At the PET-OMAD-S (machine-learned potential) level, MgCd3Se4 [P-43m] shows a formation energy from the elements of -0.73 eV per atom.
According to WC, chalcopyrite CuAlS2 [I-42d] has a formation energy from the elements of -0.85 eV per atom.
At the r2SCAN meta-GGA level, ZrNbAl$_4$ intermetallic [F$\bar{4}$3m] ((001)-plane biaxial strain: +0.5%) shows a lowest ω$_{opt}$(Γ) (< 0 if imaginary) of 153.8 1/cm.
According to MS2, the tantalum oxide TaO [P4/nmm] has a computed E$_g$ of 0.00 eV.
According to DFT (PBEsol), Zn$_3$CdSSe$_3$ [P3m1] has a lowest ω$_{opt}$(Γ) (< 0 if imaginary) of 33.07 1/cm.
At the r2SCAN meta-GGA level, Mg$_2$Cd$_4$Se$_5$Te [Cm] shows an electron band mass of 0.15 mₑ.
According to DFT (PBEsol), the rubidium cadmium phosphide RbCdP [P6$_3$/mmc] has a Hill shear modulus of 20.91 GPa, a Hill Young's modulus E$_H$ of 51.65 GPa, an elastic stiffness coefficient c$_{11}$ of 92.91 GPa, an elastic stiffness coefficient c$_{12}$ of 34.54 GPa and an elastic stiffness coefficient c$_{13}$ of 10.03 GPa.
According to r2SCAN meta-GGA, LaBiRuAlO6 [R3] (at 12 GPa) (remark: without LO-TO splitting) has a highest optical phonon frequency at Γ of 782 1/cm.
At the DFT-LDA level, MgRh2NiC [P4/mmm] shows a lowest ω$_{opt}$(Γ) (< 0 if imaginary) of 107.4 1/cm.
At the DFT (PBEsol) level, PtNi$_4$ intermetallic [I4/m] (-3% strain applied along the [110] axis) (remark: without LO-TO splitting) shows a highest optical phonon frequency at Γ of 278 1/cm.
According to PBEsol+DMFT, BaRh2Zn [C2/m] has a computed E$_g$ of 0.00 eV.
At the r2SCAN meta-GGA level, Mg$_2$SSe [I$\bar{4}$2d] ((001)-plane biaxial strain: -3%) shows a lowest ω$_{opt}$(Γ) (< 0 if imaginary) of 89.24 1/cm, an orientation-averaged phonon thermal conductivity at room temperature of 13.74 W/(m·K), an in-plane (⊥ c) lattice thermal conductivity at room temperature of 13.58 W/(m·K), a κ$_L$,c(300 K) of 14.04 W/(m·K) and a directionally averaged lattice thermal conductivity at room temperature without isotope scattering of 14.44 W/(m·K).
According to r2SCAN meta-GGA, HfNi$_5$ intermetallic [Cmmm] has a lowest ω$_{opt}$(Γ) (< 0 if imaginary) of 128.8 1/cm.
At the CAM-B3LYP level, the silver bismuth fluoride AgBiF$_4$ [I4$_1$/amd] ((001) in-plane biaxial strain of +2.4%, no out-of-plane cell relaxation) (remark: without LO-TO splitting) shows a highest optical phonon frequency at Γ of 409 1/cm.
At the r2SCAN meta-GGA level, Ir$_5$Cd intermetallic [P4/mmm] (in the Pt$_5$Cd lattice) shows a DOS within ~0.2 eV of E$_F$ of 0.969 states/eV per atom.
At the M06-HF level, Al$_5$AsSb$_4$ [I$\bar{4}$] (at 1 GPa) shows a computed minimum direct energy gap of 5.997 eV.